At the LAK on r2SCAN geometries level, a Ga atom (bonded to 4 O; 3.15 Å from the defect) at interstitial H (charge -1; as H on metal; nearest metals Zn at 1.6 Å, Zn at 2.0 Å, In at 2.7 Å, Ga at 2.8 Å and Zn at 3.1 Å) in amorphous InGaZnO4 quenched at 270 K/ps (remark: such values missed their lab check; a learned potential made the glass; usually not the lowest form at this charge; includes a lasting rearrangement of the glass) shows a gallium-71 quadrupolar coupling C_Q of -20.4 MHz.